Computed values

monoclinic LaCN₂Cl (space group No. 11) by HSE06 → computed E_gap 4.70 eV
orthorhombic ordered Cd₀.₅Hg₀.₅Se (space group No. 31) by r2SCAN+D3(BJ) (remark: doubtful: the gap is so narrow that the bands may be crossed or inverted) → computed direct gap E_g,dir 0.134 eV
LiTaPtCd (space group F-43m) by GGA-PBEsol (remark: without LO-TO splitting) → ω_max(Γ) 400 cm-1
tetragonal Sc₃ZnAl₂ (space group No. 123) by GGA-PBEsol → density of states within about 0.4 eV of the Fermi energy 0.580 states/eV per atom